DFT results

formula, system, theory, remark, A_iso(¹⁷⁷Hf) [MHz], ¹⁷⁷Hf anisotropic hyperfine parameter b (A∥ = a + 2b) [MHz]
m-HfO2, "Nb(Hf)-F(O) pair, charge +1, spin 1/2, on the O site with 3 Hf at a mean 2.08 Å, about C1 symmetry, nucleus: Hf with 7 O at 2.04 to 2.25 Å, 3.37 Å from the atom with the most spin", r2SCAN on HSE06 geometries, hardly checked against measurements for such a metal; the isotropic part lacks core polarization, 18.2, 0.47